Computed values

Crystal, Symmetry, Case, Method, Remark, Result
Ga5NAs4, Imm2, "neutral antisite As on the Ga sublattice (next to 4 As), cell size N_atoms = 30", DFT-r2SCAN, -, average outward movement of the atoms coordinating the defect site 0.103 Å; largest displacement magnitude among host-lattice atoms 0.257 Å
USiS, P4/nmm, "neutral S monovacancy, cell size N_atoms = 24", DFT-PBEsol, -, average outward movement of the atoms coordinating the defect site -0.013 Å; largest displacement magnitude among host-lattice atoms 0.046 Å
Ag2P2O7, C2/m, "neutral O monovacancy (site 3 of 3), cell size N_atoms = 33", DFT-r2SCAN, -, average outward movement of the atoms coordinating the defect site -0.426 Å; largest displacement magnitude among host-lattice atoms 1.258 Å
Y2Rh3Cu, R-3m, "neutral Y monovacancy, cell size N_atoms = 24", DFT-r2SCAN, -, average outward movement of the atoms coordinating the defect site -0.069 Å; largest displacement magnitude among host-lattice atoms 0.539 Å
SrCa2Zn2Ga2, R-3m, "neutral Zn vacancy, 28-atom cell", DFT-r2SCAN, -, average outward movement of the atoms coordinating the defect site 0.166 Å; largest displacement magnitude among host-lattice atoms 0.209 Å
Zr2TiMoC4, R3m, "neutral antisite Mo on the Ti sublattice, cell size N_atoms = 32", DFT-r2SCAN, -, average outward movement of the atoms coordinating the defect site 0.011 Å; largest displacement magnitude among host-lattice atoms 0.161 Å
Hf3Mn8Al, P3m1, "neutral Hf monovacancy (next to 4 Hf and 12 Mn), cell size N_atoms = 36", DFT-PBEsol, -, average outward movement of the atoms coordinating the defect site -0.018 Å; largest displacement magnitude among host-lattice atoms 0.256 Å
Cd2STe, R3m, "neutral Cd-on-Te antisite (site 2 of 4), 48-atom cell", DFT-r2SCAN, -, average outward movement of the atoms coordinating the defect site 0.010 Å; largest displacement magnitude among host-lattice atoms 0.194 Å
beta-cristobalite SiO2, I-42d, "neutral O vacancy, 24-atom cell", DFT-PBEsol, -, average outward movement of the atoms coordinating the defect site -0.320 Å; largest displacement magnitude among host-lattice atoms 0.719 Å
Ti2NAs, P63/mmc, "neutral Ti vacancy, 32-atom cell", DFT-r2SCAN, -, average outward movement of the atoms coordinating the defect site 0.114 Å; largest displacement magnitude among host-lattice atoms 0.114 Å
VPt6Pd, P4/mmm, "neutral vanadium monovacancy, cell size N_atoms = 32", DFT-PBEsol, -, average outward movement of the atoms coordinating the defect site -0.011 Å; largest displacement magnitude among host-lattice atoms 0.019 Å
Au3SnSb2, I4/mmm, "neutral Au monovacancy (next to 2 Sb and 4 Sn), cell size N_atoms = 30", DFT-r2SCAN, -, average outward movement of the atoms coordinating the defect site 0.120 Å; largest displacement magnitude among host-lattice atoms 0.175 Å
LaYNiCu, Amm2, "neutral Y monovacancy, cell size N_atoms = 24", DFT-r2SCAN, -, average outward movement of the atoms coordinating the defect site 0.177 Å; largest displacement magnitude among host-lattice atoms 0.350 Å
GaBPSb, P3m1, "neutral antisite Sb on the B sublattice, cell size N_atoms = 36", DFT-r2SCAN, doubtful: the result may have an error that comes from the set-up or the analysis, average outward movement of the atoms coordinating the defect site 0.521 Å
Ag12Zn3Ga, P4/mmm, "neutral antisite Ag on the Zn sublattice (site 1 of 2), cell size N_atoms = 32", DFT-r2SCAN, -, average outward movement of the atoms coordinating the defect site 0.024 Å; largest displacement magnitude among host-lattice atoms 0.037 Å
Ba3ScFe2O9, P-3m1, "neutral Ba monovacancy (site 1 of 2), cell size N_atoms = 30", DFT-r2SCAN, -, average outward movement of the atoms coordinating the defect site 0.012 Å; largest displacement magnitude among host-lattice atoms 0.207 Å
Au3InGaSn, P21/m, "neutral antisite Sn on the Ga sublattice, cell size N_atoms = 24", DFT-r2SCAN, -, average outward movement of the atoms coordinating the defect site 0.136 Å; largest displacement magnitude among host-lattice atoms 0.184 Å
Mo3VS6Se2, P3m1, "neutral antisite S on the Se sublattice (site 1 of 2), cell size N_atoms = 36", r2SCAN+D3(BJ), -, average outward movement of the atoms coordinating the defect site -0.037 Å; largest displacement magnitude among host-lattice atoms 0.040 Å
Nb2MoSe6, P-1, "neutral antisite Nb on the Mo sublattice, cell size N_atoms = 36", r2SCAN+D3(BJ), -, average outward movement of the atoms coordinating the defect site 0.006 Å; largest displacement magnitude among host-lattice atoms 0.202 Å
Ti2Pt2S3Se5, Pm, "neutral Pt monovacancy (site 2 of 2), cell size N_atoms = 24", r2SCAN+D3(BJ), -, average outward movement of the atoms coordinating the defect site -0.151 Å; largest displacement magnitude among host-lattice atoms 0.622 Å
Chevrel-phase YMo6S8, R-3, "neutral S vacancy (next to 4 Mo), 30-atom cell", DFT-r2SCAN, -, average outward movement of the atoms coordinating the defect site 0.008 Å; largest displacement magnitude among host-lattice atoms 0.381 Å
Na2MnSnSe4, P-4, "neutral antisite Na on the Mn sublattice, cell size N_atoms = 32", DFT-r2SCAN, -, average outward movement of the atoms coordinating the defect site 0.344 Å; largest displacement magnitude among host-lattice atoms 1.466 Å
Pt2Pd5Al, Pbam, "neutral Pd monovacancy (site 3 of 3), cell size N_atoms = 32", DFT-r2SCAN, -, average outward movement of the atoms coordinating the defect site -0.048 Å; largest displacement magnitude among host-lattice atoms 0.144 Å
Ga2Al3Sb5, I-4m2, "neutral Sb monovacancy (next to 4 Ga), cell size N_atoms = 30", DFT-r2SCAN, -, average outward movement of the atoms coordinating the defect site -0.250 Å; largest displacement magnitude among host-lattice atoms 1.148 Å